Computed values

## dangling bond on a Ge atom bonded to three O, with F added, near the interface of GeO2 on Ge(111), at a depth of 5.9 Å in amorphous GeO2 from interface 2
HSE06 results
remark: one site in one model; the site was built around H, so may be tight; a lower structure may be missing; not checked against measurements
binding energy (positive if bound) relative to interstitial F 5.9 Å into the amorphous GeO2 (Fermi level at the CBM of Ge): 1.90 eV